Calculated properties

Pb4Cd2SnTe7 (space group Cm), neutral Te vacancy (site 7 of 7), 42-atom cell
functional: r²SCAN
average nearest-neighbor outward relaxation at the defect site: -0.144 Å
largest atomic shift in the host crystal: 0.413 Å

SrAg2Te2 (space group I4/mmm)
functional: GGA-PBEsol
B_0: 50 GPa

Mg5Cu (space group P-62m), (10-10) slab, film 4.6 angstroms in thickness
functional: rVV10
WF: 3.60 eV

Heusler ZrCo2Al, (1 1 0) slab, film 6.4 angstroms in thickness
functional: HSE
net magnetization: 0.52 Bohr magnetons per atom

Hf4Zr2CoBi2 (space group Amm2)
functional: r²SCAN
mean atomic volume: 21.5 A^3/atom

NaSrRhF6 (space group P312), neutral F vacancy, 27-atom cell
functional: HSE
calculated largest E_g near the Fermi energy: 3.504 eV
calculated occupied-unoccupied gap: 3.504 eV
net magnetic moment of the simulation cell (spin only): 1 Bohr magnetons
maximum spin magnetic moment on a single atom: 0.672 Bohr magnetons

ZrSn3S8 (space group P3m1), phosphorus incorporated on the sulfur sublattice (site 4 of 8), 1 in every 24 substituted
functional: rVV10
calculated occupied-unoccupied gap: 0.222 eV

Hf3Ta3W2C8 (space group P2/m)
functional: DFT-LDA
remark: doubtful: it includes the strain energy of another functional's geometry
mixing energy relative to Ta3WC4 and Hf3WC4 in the R-3m structure: -12.34 meV atom⁻¹